First-principles data

## FeNi4(100) surface [C2/m], film thickness 3.6 Å
PBE results
surface energy: 2.28 J/m2

## Li2BaMgAsPO8 [P3], Li-site Hg (HgLi) (site 1 of 2), 16.7% Hg-doped
PBE0@PBE results
calculated widest gap near the Fermi level: 3.191 eV
calculated gap between filled and empty levels: 1.748 eV
net spin moment of the cell: 1 μB
largest spin moment on one atom: 0.324 μB